Simulation summary

Within HSE06 ΔSCF on r2SCAN+rVV10 geometries, a surface O atom (bonded to 3 Hf, and to Hf of the adsorbate; 1.4 Å below the adsorbate-free surface's top heavy atom) beside the adsorbed product of the step O-HfBr3* + H2O → O-HfBr2(OH)* + HBr (earlier: HfBr4 binds at O-H and loses Br as HBr) on (-111)-oriented monoclinic HfO2 after surface hydroxylation (2.3 × 10¹⁴ terminal and 2.3 × 10¹⁴ bridging OH groups/cm²) (at a coverage of 0.76/nm²) (remark: its lab check passed, but had no case like this; the product may have lower forms) is found to have an O 1s BE (vs. E_vac of the adsorbate-free surface, one-point calibration to experiment) of 535.10 eV and a XPS chemical shift of O 1s from the substrate component of -0.10 eV.